Calculated properties

Calculations on Ba₃Si₂O₄Te₃ (#160) with HSE06 yield a calculated band-gap energy of 2.82 eV.